compound & symmetry & theory & result \\
\hline
orthorhombic In$_6$AsSb$_5$ & #47 & r²SCAN & reflectance at 589 nm 76.04 %; refractive index at 589 nm 2.924; refractive index at 193 nm 0.383 \\
monoclinic Nb$_4$Ir$_3$Pt & #10 & SG4 & calculated band gap 0.00 eV \\
RbNa2MnO4 & I-4 & GGA-PBEsol & net magnetic moment 0.25 μB/atom \\
rhombohedral W$_2$ZnC & #166 & HSE & density of states within about 0.2 eV of the Fermi level 0.314 states/eV per atom; mean Fermi velocity 4.342 10⁵ m/s \\
triclinic HfNbTaTiC$_4$ & #2 & r2SCAN+SOC & density of states within about 0.4 eV of the Fermi level 0.277 states/eV per atom \\
tetragonal CClP & #107 & rVV10 & formation energy 0.61 eV/atom \\
ZnSnBr6 & R-3 & GGA-PBEsol & calculated smallest direct gap 0.848 eV \\
Ba3TaS6 & C2/m & GGA-PBEsol & volume 27.3 Å³/atom \\